Computed values

With optB88-vdW//rev-vdW-DF2, we obtain for OH adsorbed on the (111) face of iridium with an existing adlayer of 1.2 EtCp/nm² (A = 1.61 nm²) (remark: the same calculation in rev-vdW-DF2 missed its lab check on clean surfaces) a formation energy referenced to gas-phase H₂O and H₂ of 0.08 eV.